MoW₃Se₈, atomically thin sheet, +2% biaxial strain in its plane
functional: PBEsol
IP: 5.3 eV

GeSe, sheet, +0.8% uniaxial strain along a shortest lattice vector
functional: PBEsol
IP: 4.3 eV

MoSSe, atomically thin sheet, +1% biaxial strain in its plane
functional: HSE06@PBE
remark: doubtful
IP: 6.2 eV

BiInSe3, sheet, +1.5% biaxial strain in its plane
functional: PBEsol+D3
remark: doubtful
IP: 5.8 eV

SnPtSe₄, atomically thin sheet
functional: AM05
IP: 5.3 eV

Cd₂PI, atomically thin sheet
functional: PBE
IP: 4.3 eV

CdCl₂, atomically thin sheet
functional: PBE
IP: 8.0 eV

ScAsSe2Te, sheet, on the lattice of ScSbSe2Te
functional: HSE06
remark: doubtful
IP: 5.2 eV

CdSeMoO₆, atomically thin sheet, +3% biaxial strain in its plane
functional: r2SCAN
IP: 8.9 eV

GaSe, atomically thin sheet
functional: PBEsol
IP: 5.9 eV

W₃MoS₇Te, atomically thin sheet, -1.2% biaxial strain in its plane
functional: PBE
remark: doubtful
IP: 5.2 eV

BN, atomically thin sheet
functional: r2SCAN+SOC
IP: 6.0 eV

SnGeBi₄Te₈, atomically thin sheet, +2.4% biaxial strain in its plane
functional: PBE
IP: 5.1 eV

Ge₂SeTe, atomically thin sheet
functional: rev-vdW-DF2
IP: 4.5 eV

SnBiSbTe₄, atomically thin sheet, +1.5% biaxial strain in its plane
functional: PBEsol
IP: 5.1 eV

TlGaSSe, atomically thin sheet
functional: MS2
remark: doubtful
IP: 6.8 eV

PbCl₂, atomically thin sheet
functional: PBEsol
IP: 7.2 eV

GeSSe, atomically thin sheet
functional: HSE06
remark: doubtful
IP: 6.3 eV

CuBr, atomically thin sheet
functional: HSE06
IP: 6.4 eV

SnSe2, sheet
functional: PBEsol
IP: 6.0 eV

AuAlSe₂, atomically thin sheet
functional: rSCAN
remark: doubtful
IP: 5.5 eV

LaOBiS2, sheet
functional: PBE
IP: 5.3 eV

Mo₄Se₇S, atomically thin sheet, -1% biaxial strain in its plane
functional: PW91
remark: doubtful
IP: 5.3 eV

GeSb₂Te₄, atomically thin sheet, -0.75% biaxial strain in its plane
functional: HSE06@PBE
remark: doubtful
IP: 4.5 eV

PbPS₃, atomically thin sheet, +1% biaxial strain in its plane
functional: PBE
IP: 6.1 eV

Bi2Te3, sheet
functional: RPBE
IP: 5.4 eV

GeS, atomically thin sheet
functional: PBEsol
IP: 4.5 eV

Bi₂Te₂Se, atomically thin sheet
functional: PBE+D4
IP: 5.4 eV

BiSbSeTe₂, atomically thin sheet, +3% biaxial strain in its plane
functional: r2SCAN+D3(BJ)
remark: doubtful
IP: 5.6 eV

SnS, atomically thin sheet, on the lattice of PbS
functional: vdW-DF2
IP: 4.9 eV

WMoO6, sheet
functional: PBEsol
remark: doubtful
IP: 8.1 eV

MoSe₂, atomically thin sheet
functional: PBE
IP: 5.3 eV